{"compound": "Mg3ZrPt4", "space_group": "Im-3m", "method": "DFT-r2SCAN", "N(E) within ~0.2 eV of E_F [states/eV per atom]": 0.516}
{"compound": "LaNi3Zn2", "space_group": "Cmmm", "method": "r2SCAN+rVV10", "N(E) within ~0.2 eV of E_F [states/eV per atom]": 0.603}